DFT results

a learned potential, quasi-harmonic to first order, on a structure that the potential relaxed and DFT didn't run on Sc3O [P-3m1] finished: thermal expansion along c at 300 K by a learned potential = 16.0 10⁻⁶/K